When Cu2BeCl4 [I-42m] (at 4 GPa) is calculated with DFT (r2SCAN) (remark: without LO-TO splitting), the highest zone-center phonon is 560 cm⁻¹.